According to DFT-HSE06, Y on Al's site next to a vacancy of Al in wurtzite AlN (P63mc) (charge -1, spin 1, about Cs symmetry, nucleus: Y with 5 N at 2.10 to 2.59 Å, part of the defect, 4.19 Å from the atom with the most spin) (remark: the isotropic part lacks core polarization) has an isotropic ⁸⁹Y hyperfine coupling a of 1.00 MHz and an axial ⁸⁹Y hyperfine coupling b (A∥ = a + 2b) of -0.48 MHz.

According to DD-PBE0 on HSE06 geometries, an Al-on-Y substitution in cubic O3Y2 (Ia-3) (charge -1, spin 1/2, on the Y site with 6 O at a mean 2.28 Å, about C1 symmetry, nucleus: Y with 6 O at 2.22 to 2.38 Å, 3.83 Å from the atom with the most spin) (remark: hardly checked against measurements for such a metal; the orbital term is left out, and may be large; the isotropic part lacks core polarization) has an isotropic ⁸⁹Y hyperfine coupling a of -15.1 MHz and an axial ⁸⁹Y hyperfine coupling b (A∥ = a + 2b) of -1.98 MHz.

According to PBEsol on HSE06 geometries, a defect pair of an O-site vacancy and an Y-on-Hf substitution in HfO2 (Pca21) (charge +2, spin 1/2, on the O site with 3 Hf at a mean 2.10 Å, about C1 symmetry, nucleus: Y with 7 O at 2.17 to 2.82 Å, part of the defect, 2.34 Å from the atom with the most spin) (remark: the electron may be partly the host's own; the isotropic part lacks core polarization) has an isotropic ⁸⁹Y hyperfine coupling a of 1.04 MHz and an axial ⁸⁹Y hyperfine coupling b (A∥ = a + 2b) of -0.65 MHz.

At the DFT-HSE06 level, N on O's site next to Y on Ge's site in α-quartz GeO2 (P3121) (charge +1, spin 1/2, about C1 symmetry, nucleus: Y with 5 O at 2.05 to 2.81 Å and 1 N at 2.37 Å, part of the defect, 2.37 Å from the atom with the most spin) (remark: a lower, rearranged state exists; the isotropic part lacks core polarization) shows an isotropic ⁸⁹Y hyperfine coupling a of 6.79 MHz and an axial ⁸⁹Y hyperfine coupling b (A∥ = a + 2b) of -0.82 MHz.

According to DFT-HSE06, a defect pair of an Y-on-Al substitution and a Mg-on-Al substitution in α-Al2O3 (charge +2, spin 3/2, about C1 symmetry, nucleus: Y with 8 O at 2.07 to 3.00 Å, part of the defect, 3.05 Å from the atom with the most spin) (remark: the isotropic part lacks core polarization) has an isotropic ⁸⁹Y hyperfine coupling a of -7.07 MHz and an axial ⁸⁹Y hyperfine coupling b (A∥ = a + 2b) of -1.32 MHz.

According to r²SCAN on HSE06 geometries, Al on Hf's site next to Y on Hf's site in HfZrO4 (Pc) (polar orthorhombic phase, Hf and Zr in alternate (001) planes, charge -1, spin 1/2, about C1 symmetry, nucleus: Y with 7 O at 2.14 to 2.56 Å, part of the defect, 2.56 Å from the atom with the most spin) (remark: this charge is never the stable one; the isotropic part lacks core polarization) has an isotropic ⁸⁹Y hyperfine coupling a of 0.30 MHz and an axial ⁸⁹Y hyperfine coupling b (A∥ = a + 2b) of -0.99 MHz.

According to DD-PBE0 on HSE06 geometries, a defect pair of an Y-on-Hf substitution and a P-on-Si substitution in zircon-type HfO4Si (charge -1, spin 1/2, about C1 symmetry, nucleus: Y with 8 O at 2.22 to 2.41 Å, part of the defect, 3.79 Å from the atom with the most spin) (remark: this charge is never the stable one; the isotropic part lacks core polarization) has an isotropic ⁸⁹Y hyperfine coupling a of -1.00 MHz and an axial ⁸⁹Y hyperfine coupling b (A∥ = a + 2b) of -0.10 MHz.

At the DD-PBE0 on HSE06 geometries level, Y on Ge's site in diamond-cubic Ge (Fd-3m) (at the measured lattice, charge 0, spin 1/2, about C3v symmetry, nucleus: Y with 10 Ge at 2.69 to 3.58 Å, part of the defect, 3.58 Å from the atom with the most spin) (remark: this charge is never the stable one; probably depends on the cell's size; sensitive to the k-mesh; the isotropic part lacks core polarization) shows an isotropic ⁸⁹Y hyperfine coupling a of -42.5 MHz and an axial ⁸⁹Y hyperfine coupling b (A∥ = a + 2b) of -1.01 MHz.